Simulation summary

Task: estimate the r²SCAN+U result for GaV2O4 (I41md).
Answer: calculated E_gap 0.50 eV

Task: estimate the DFT-HSE06 result for K3TmSb2 (Ia-3) (remark: 4f levels left out).
Answer: calculated E_gap 1.96 eV

Q: What does DD-r²SCANH with spin-orbit coupling give for VNbO5 (P4/n, no. 85)?
A: The calculated E_gap is 3.83 eV.

Q: What does DFT-HSE06 give for alpha-mercuric chromate?
A: The calculated E_gap is 3.23 eV.